Compound & System & Functional & Remark & Result \\
\hline
Rh(CO)₂(ads) → Rh(CO)(ads) + CO(ads) on RhAl(110) (Al/Rh termination, Al precoverage 11.9 nm⁻²) & slab cell with a surface area of 1.01 nm² & rev-vdW-DF2 & this method missed its lab check on clean surfaces' barriers; the surface itself rearranges; the barrier may be too high, as the path starts above the reactants' lowest state & reverse activation barrier from the separately adsorbed products 1.08 eV \\
the reaction HCOOH* → HCO* + OH* on Ru(0001) precovered with 2.9 tmm per nm² & 1.02 nm² cell, tmm: trimethylenemethane & rev-vdW-DF2 & this method missed its lab check on clean surfaces' barriers; an adsorbed state may be short-lived & reverse activation barrier from the separately adsorbed products 0.51 eV \\
step SiH₃CH₃* → SiH₂CH₃* + H* on Cl-precovered CsCl-type RuSi(110) (Ru/Si termination, 7.2 Cl nm⁻²) & slab cell with a surface area of 0.97 nm² & r2SCAN+rVV10//rev-vdW-DF2 & the same calculation in rev-vdW-DF2 missed its lab check on clean surfaces' barriers; the surface itself rearranges; the layer rearranges into a higher form than its reference, and a lower one may exist & reverse activation barrier from the separately adsorbed products 0.68 eV; energy of the transition state relative to the gas-phase reactant -0.41 eV; energy of the transition state less that on the clean surface, both relative to the gas 1.00 eV \\
dissociation of adsorbed CH₃CH₂OH into adsorbed CH₃CHOH and H on N(CH₃)₂-precovered Mo(110) (4.5 N(CH₃)₂ per nm²) & slab cell with a surface area of 1.12 nm² & RPBE//rev-vdW-DF2 & the layer rearranges into a higher form than its reference, and a lower one may exist & reverse activation barrier from the separately adsorbed products 0.61 eV; energy of the transition state relative to the gas-phase reactant 1.78 eV \\
decomposition of adsorbed SiHCl₃ to adsorbed SiCl₃ and adsorbed H on silicon-terminated tetragonal WSi₂(112) with 14.5 extra silicon atoms preadsorbed per square nanometer & slab cell with a surface area of 1.24 nm² & r2SCAN+rVV10//rev-vdW-DF2 & the same calculation in rev-vdW-DF2 missed its lab check on clean surfaces' barriers; the surface itself rearranges; the search may have missed a lower arrangement of the layer & reverse activation barrier from the separately adsorbed products 2.08 eV \\
the reaction CoCl2* → CoCl* + Cl* on Al/Co-terminated CoAl(110) precovered with 6.6 CH3 per nm² & 0.91 nm² cell & RPBE//rev-vdW-DF2 & - & reverse activation barrier from the separately adsorbed products 0.42 eV; energy of the transition state relative to the gas-phase reactant 0.07 eV \\
the reaction SiH3CH3* → CH3* + SiH3* on Si-terminated tetragonal MoSi2(112) precovered with 1.8 C6H6 per nm² & 1.65 nm² cell & RPBE//rev-vdW-DF2 & an adsorbed state may be short-lived & reverse activation barrier from the separately adsorbed products 2.35 eV \\
SiH₃SiH₂* dissociation to SiH₃* and SiH₂* on the Si-terminated Mo₃Si(110) surface at a precoverage of 5.9 O nm⁻² & slab cell with a surface area of 1.35 nm² & optB88-vdW//rev-vdW-DF2 & the same calculation in rev-vdW-DF2 missed its lab check on clean surfaces' barriers; the layer rearranges into a higher form than its reference, and a lower one may exist & reverse activation barrier from the separately adsorbed products 0.60 eV; energy of the transition state less that on the clean surface, both relative to the gas 0.30 eV \\
the reaction H2* → 2 H* on Rh(111) precovered with 2.5 Me-amd per nm² & 1.57 nm² cell, Me-amd: N,N'-dimethylacetamidinate & rev-vdW-DF2 & this method missed its lab check on clean surfaces' barriers & reverse activation barrier from the separately adsorbed products 0.67 eV; energy of the transition state relative to the gas-phase reactant -0.34 eV \\
Cl elimination from adsorbed SiHCl₃ to adsorbed SiHCl₂ on Si-terminated PtSi(011) (lattice axes b < a < c) carrying 15.8 preadsorbed Si/nm² & slab cell with a surface area of 1.58 nm² & RPBE//rev-vdW-DF2 & the surface itself rearranges; the layer rearranges into a lower form than its reference; the layer rearranges into a higher form than its reference, and a lower one may exist; the search may have missed a lower arrangement of the layer; the saddle is mainly another motion than the bond's breaking & reverse activation barrier from the separately adsorbed products 1.87 eV \\
the reaction Si2H6* → SiH3SiH2* + H* on Ni-terminated δ-Ni2Si(100) (axes b < a < c) precovered with 2.9 PF3 per nm² & 1.05 nm² cell & rev-vdW-DF2 & this method missed its lab check on clean surfaces' barriers; the layer rearranges into a higher form than its reference, and a lower one may exist & reverse activation barrier from the separately adsorbed products 0.19 eV; energy of the transition state relative to the gas-phase reactant -2.71 eV; energy of the transition state less that on the clean surface, both relative to the gas 0.28 eV \\
loss of H from Si₂H₆* giving SiH₃SiH₂* + H* on Si-terminated MnP-type RhSi(011), axes b < a < c, pre-dosed with 12.6 Si per nm² & slab cell with a surface area of 1.58 nm² & RPBE//rev-vdW-DF2 & the search may have missed a lower arrangement of the layer & reverse activation barrier from the separately adsorbed products 1.16 eV; energy of the transition state relative to the gas-phase reactant 0.61 eV \\
step Si₃H₈* → SiH₃SiH₂* + SiH₃* on the (111) surface of NiSi, Ni/Si-terminated, precovered with 0.6 iPr-dad per nm² & 1.54 nm² cell, iPr-dad: 1,4-diisopropyl-1,4-diazabutadiene & optB88-vdW//rev-vdW-DF2 & the same calculation in rev-vdW-DF2 missed its lab check on clean surfaces' barriers; a lower path, on which other bonds change too, may exist & reverse activation barrier from the separately adsorbed products 2.23 eV; energy of the transition state relative to the gas-phase reactant 0.01 eV \\
SiH₂Cl₂* → SiH₂Cl* + Cl* step on Co/Si-terminated CoSi(100) carrying 0.6 preadsorbed 1,4-diisopropyl-1,4-diazabutadiene (iPr-dad) ligands per nm² & 1.56 nm² cell, iPr-dad: 1,4-diisopropyl-1,4-diazabutadiene & r2SCAN+rVV10//rev-vdW-DF2 & the same calculation in rev-vdW-DF2 missed its lab check on clean surfaces' barriers; the energy of spin polarization is rev-vdW-DF2's; the barrier may be far too high, as the path may not begin at the reactant's lowest pose; the slab's lower magnetic state isn't used & reverse activation barrier from the separately adsorbed products 0.84 eV \\
dissociation of adsorbed H₂O into adsorbed OH and H on O-precovered Ir(211) (9.1 O atoms per nm²) & slab cell with a surface area of 1.09 nm² & rev-vdW-DF2 & this method missed its lab check on clean surfaces' barriers; the layer rearranges into a lower form than its reference; the layer rearranges into a higher form than its reference, and a lower one may exist; the layer has a lower arrangement that the search missed; the search may have missed a lower arrangement of the layer & reverse activation barrier from the separately adsorbed products 0.60 eV \\
SiHCl₃(ads) → SiHCl₂(ads) + Cl(ads) on Si-terminated NiSi₂(111) at an Cl precoverage of 8.7 nm⁻² & slab cell with a surface area of 1.15 nm² & RPBE//rev-vdW-DF2 & the surface itself rearranges; the layer rearranges into a higher form than its reference, and a lower one may exist; an adsorbed state may be short-lived; the barrier may be too high, as the path starts above the reactants' lowest state & reverse activation barrier from the separately adsorbed products 1.06 eV \\
the reaction SiHCl3* → SiHCl2* + Cl* on Si-terminated C54-TiSi2(111) precovered with 4.4 CH3CH(CH3)O per nm² & 1.36 nm² cell & rev-vdW-DF2 & this method missed its lab check on clean surfaces' barriers; the surface itself rearranges; the layer rearranges into a higher form than its reference, and a lower one may exist; an adsorbed state may be short-lived; the layer has a lower arrangement that the search missed; counts from the reactant's rearranged layer; the search may have missed a lower arrangement of the layer; the barrier may be too low, as DFT didn't follow the whole path; a lower path may have been missed & reverse activation barrier from the separately adsorbed products 0.91 eV \\
reaction Si3H8* → SiH3SiH2SiH2* + H* on Si-terminated IrSi(011) (axes b < a < c) precovered with 2.5 CH2CHCH2 per nm² & slab cell with a surface area of 1.57 nm² & RPBE//rev-vdW-DF2 & the layer rearranges into a higher form than its reference, and a lower one may exist; an adsorbate has partly split; an adsorbed state may be short-lived; the saddle has no imaginary mode on a rigid slab; the saddle is mainly another motion than the bond's breaking & reverse activation barrier from the separately adsorbed products 1.35 eV \\
reaction SiH3CH3* → CH3* + SiH3* on Si-terminated NbSi2(10-12) precovered with 7.8 CH3 per nm² & slab cell with a surface area of 1.53 nm² & optB88-vdW//rev-vdW-DF2 & the same calculation in rev-vdW-DF2 missed its lab check on clean surfaces' barriers; the surface itself rearranges; the layer rearranges into a higher form than its reference, and a lower one may exist; the barrier may be far too high, as the path may not begin at the reactant's lowest pose; may include a further rebuilding of the surface; only an estimate, as no saddle converged & reverse activation barrier from the separately adsorbed products 1.18 eV \\
SiH₃Cl* dissociation to SiH₂Cl* + H* on the (111) face of Si-terminated CoSi₂ carrying 6.3 CH₂CHCH₂ per nm² & slab cell with a surface area of 1.12 nm² & optB88-vdW//rev-vdW-DF2 & the same calculation in rev-vdW-DF2 missed its lab check on clean surfaces' barriers; the surface itself rearranges; the layer rearranges into a higher form than its reference, and a lower one may exist; the barrier may be too high, as the path starts above the reactants' lowest state; the search may have missed a lower arrangement of the layer; a lower path may have been missed; DFT didn't follow the whole path & reverse activation barrier from the separately adsorbed products 1.54 eV \\
adsorbed Si₃H₈ splitting into adsorbed SiH₃SiH₂ and adsorbed SiH₃ on the Si-terminated (101̄2) facet of TaSi₂, precovered with 3.9 N(CH₃)₂ nm⁻² & slab cell with a surface area of 1.53 nm² & r2SCAN+rVV10//rev-vdW-DF2 & the same calculation in rev-vdW-DF2 missed its lab check on clean surfaces' barriers; the surface itself rearranges; an adsorbed state may be short-lived; the layer rearranges into a higher form than its reference, and a lower one may exist; only an estimate, as no saddle converged & reverse activation barrier from the separately adsorbed products 2.14 eV \\